Simulation summary

Q: What does HSE06 give for germanium ditelluride (space group Pbcn)?
A: The formation energy per atom is 0.1 eV atom⁻¹.

Q: What does HSE06 give for the magnesium cadmium zinc oxide MgCd2Zn2O5 (space group R3m)?
A: The lattice parameter a is 3.347 Å, the lattice parameter c is 41.91 Å, the mass density is 5.635 g/cm3, the avg. NN distance rNN is 2.007 Å, the minimum first-shell distance around Cd is 2.150 Å and the first-shell Cd bond distance (max.) is 2.192 Å.

Q: What does PBEsol give for the yttrium zirconium nitride YZr2N3 (space group I4/mmm) (-1% isotropic strain within the (001) plane) (remark: without LO-TO splitting)?
A: The top zone-centre optical mode is 510 cm-1.

Q: What does HSE06 give for SrRh2B2N (space group I4/mmm)?
A: The compression modulus is 189 GPa.

Q: What does HSE06 give for AuPbAs (space group P3m1) (remark: without LO-TO splitting)?
A: The top zone-centre optical mode is 169 cm-1.

Q: What does LDA give for MgH4O2Br2 (space group C2/m)?
A: The calculated Eg (direct) is 4.359 eV.

Q: What does r2SCAN+rVV10 give for Ca3PbTe2Br4 (space group Pm)?
A: The electron effective mass m* is 0.46 mₑ.

Q: What does rev-vdW-DF2 give for A15 trivanadium silicide (space group Pm-3n)?
A: The average DOS within approximately ±0.2 eV of the Fermi level is 1.599 states/eV per atom.